Within HSE06 on r2SCAN geometries, Be on In's site at the coherent twin boundary on (111) in InAs (F-43m) (a rotation twin, charge -1) (remark: not checked against measurements) is found to have a dopant segregation energy at the site closest to the fault plane, taken from the side of the polar fault with the lower dopant energy, negative values meaning segregation is favored of 0.035 eV and a dopant segregation energy at the most favorable site near the fault, taken from the side of the polar fault with the lower dopant energy, negative values meaning segregation is favored of 0.001 eV.
the gas-phase dissociative ionization e⁻ + Ga(NMe2)2 → Ga(NMe2)⁺ + NMe2 + 2 e⁻ was studied in B2GP-PLYP-D3(BJ)//ωB97X-D3(BJ) (remark: not checked against measurements), where its thermochemical onset at 0 K equals 8.50 eV.
The reaction NH3(g) + CH3* → NH2* + CH4(g) (exchange with a surface group; the molecule's H atom bonds to the surface group's C atom, and the rest of the molecule stays on the surface) at a surface Ga atom on otherwise bare GaN(10$\bar{1}$0) with its in-plane lattice constants changed by +3.0% (a neighbouring N bears H, 1.40 nm² cell) was studied in HSE06-D3(BJ)//r2SCAN+rVV10 (remark: not checked against measurements), where its reactant adsorption energy (negative if bound) equals -1.58 eV, its reaction energy after desorption of the gaseous product, relative to the separated reactants equals 0.17 eV, its reaction energy from separated reactants to adsorbed products, before desorption equals -0.20 eV and its E$_{des}$ of the gaseous product equals 0.37 eV.
Within r2SCAN+rVV10 on rescaled rev-vdW-DF2 geometries, Zr in place of one Ru atom 2.1 Å below the Ru(0001) surface (remark: the same calculation in rev-vdW-DF2 missed its lab check on pure metals) is found to have a formation energy of substitutional Zr on the Ru site (referenced to the elemental solids) of -0.77 eV and an energy change on moving the impurity to this site from an equivalent site 4.2 Å below the surface of -0.52 eV.